V_O + H near the interface of m-HfO2(001) on amorphous SiO2 (defect depth 0.7 Å from interface 1, host m-HfO2) was studied in TASK (remark: one site in one model; includes a wider rearrangement of the stack; its rebonding leaves an atom further out short of a bond; the same calculation in HSE06 missed its lab check), where its transition level above valence band of monoclinic HfO2 (+1/-1) equals 4.43 eV.